Formula & Space group & Case & Method & Remark & Result & experiment \\
\hline
YAg3Si2O7 & P63/m & - & DD-r2SCANH with spin-orbit coupling & - & minimum direct energy gap less the fundamental gap with the dielectric-dependent hybrid DD-r²SCANH 0.00 eV & - \\
BaYb4Te5 & No. 166 & - & r2SCAN+rVV10 & - & elastic shear modulus 29 GPa; Young's modulus E 70 GPa & - \\
KSrTiTaN4 & P4/nmm & - & DFT-r2SCAN & - & volume per atom 15.6 Å³ per atom & - \\
SrBr2 & No. 164 & - & r2SCAN+rVV10 & - & enthalpy of formation -2.36 eV atom⁻¹ & SrBr2 (P4/n): formation enthalpy -715.9 kJ/mol (298 K) \\
Rb2PbSe3 & No. 12 & - & r2SCAN+rVV10 & - & volume per atom 36.9 Å³ per atom & - \\
ScNb11N20(20-1) & No. 6 & - & DFT-r2SCAN & - & specific surface energy 0.86 J m-2 & - \\
NaNbTe2(11-20) & No. 160 & - & r2SCAN+rVV10 & - & specific surface energy 0.67 J m-2 & - \\
Zr6AlC4 & No. 63 & He interstitial & DFT-r2SCAN & in a cell of 44 atoms & He binding energy (one added atom) -2.08 eV; V(host + one He atom) − V(host) 2.9 Å^3 & - \\
LiSmSi & P4/nmm & - & vdW-DF-cx & 4f moments left out & magnetization M 0.00 μB per atom & - \\
Dy2Ge3O9 & No. 2 & - & DFT-HSE06 & 4f levels left out & calculated minimum direct band gap 5.28 eV & - \\
La2NiGaO6 & No. 14 & - & r2SCAN+U & - & calculated minimum direct band gap 0.41 eV & - \\
YGaC & No. 63 & - & DFT-r2SCAN & - & volume per atom 16.0 Å³ per atom & - \\
Pr3RhTe4 & Cc & elements: metals & r2SCAN+rVV10 & another defect is cheaper & lowest E_f (antisite pair) 5.35 eV & - \\
TaW3C4 & No. 194 & - & DFT-r2SCAN & - & elastic shear modulus 264 GPa; Young's modulus E 642 GPa & - \\
Ac2MgSiN4 & No. 11 & - & DFT-HSE06 & - & calculated minimum direct band gap 1.87 eV & - \\
grossular (Ca3Al2Si3O12) & - & - & r2SCAN+U, at the ground state's structure & - & estimated depth of the Ce³⁺ 5d level below the conduction band edge 1.62 eV & - \\